Calculated properties

Compound & Symmetry & Case & Theory & Remark & Result \\
\hline
Ge (germanium) & Fd-3m & ordered alloy with Sn substituting for 1 of 16 Ge atoms, electrically neutral R3m cell of Ge$_{15}$Sn, tensile test along [111], fully relaxed apart from the imposed strain & PBEsol & - & true stress at 1% tensile strain 1.23 GPa; true stress at 2.5% tensile strain 2.97 GPa; true stress at 5% tensile strain 5.82 GPa; true stress at 7.5% tensile strain 8.13 GPa; true stress at 10% tensile strain 10.1 GPa; true stress at 12.5% tensile strain 11.4 GPa \\
GaN (gallium mononitride) & - & boron replacing gallium next to beryllium replacing gallium (B$_{\mathrm{Ga}}$–Be$_{\mathrm{Ga}}$), charge 0, spin 1/2, about Cs symmetry, nucleus: Ga with 4 N at 1.94 to 1.98 Å, 4.02 Å from the atom with the most spin, mean of 2 alike & DD-PBE0 on HSE06 geometries & the isotropic part lacks core polarization & isotropic hf interaction constant a of ⁶⁹Ga 3.73 MHz; anisotropic part (A∥ − a$_{iso}$)/2 of the ⁶⁹Ga hyperfine interaction 2.78 MHz \\
hydroxylated (111) surface of bixbyite-type In$_{2}$O$_{3}$ with a bridging OH coverage of 3.4 nm⁻² & - & O atom (in C2H6InO; bonded to C and In; accepting an H bond from O) of the adsorbed product of the step O-InMe2* + H2O2 → O-InMe(OMe)* + H2O (earlier: InMe3 binds at O-H and loses Me as CH4), θ = 0.56 nm⁻² & PBEsol ΔSCF on r²SCAN+rVV10 geometries & not checked against measurements; the product may have lower forms & chemical shift ΔE$_{b}$ of the O 1s photoelectron line, referred to O attached to H and a second O in gas-phase H$_{2}$O$_{2}$ -5.47 eV \\
OH-terminated amorphous Ta$_{2}$O$_{5}$ (4.7 OH nm⁻²) & - & etch step *Ta + *OH + HF(g) + H2O(g) → *Ta-F + H2O(g) + H2O(g) (HF turning OH into H2O, with H2O as the proton's relay), at a site with one Ta that starts bonded to O at 1.88, O at 1.89, O at 1.90, O at 1.91 and O at 2.05 Å, 1.27 nm² cell & r²SCAN+rVV10 & one patch of a glass that a learned potential made; the surface is metastable, as it has a lower form & change in zero-point energy on co-adsorption of the two molecules before they react 0.15 eV; zero-point energy correction to the reaction energy from separated reactants to separated products 0.04 eV \\